Simulation summary

According to ωB97M-V//ωB97X-D3(BJ), the gas-phase dissociative ionization e⁻ + Zn(CH2Ph)Cl → ZnCl + CH2Ph⁺ + 2 e⁻ (remark: not checked against measurements) has a thermochemical reaction threshold ΔE(0 K) of 9.81 eV. According to PBEsol, a 4-atom Al cluster on Ru(0001), with a quarter layer of O in hcp hollows (2×2) (unreacted with the surface) (remark: the same calculation in r2SCAN+rVV10 missed its lab check; a larger cell may hold a lower, longer shape; rests on an intact structure that is metastable against reacting with the surface) has an energy of the heaped or upright form less the flat-lying form of 1.09 eV.